In$_2$Te$_3$ (C2/m, monoclinic); r²SCAN+rVV10; mean Bader effective charge Q$_B$ of In: 0.81 e; mean Bader effective charge Q$_B$ of Te: -0.54 e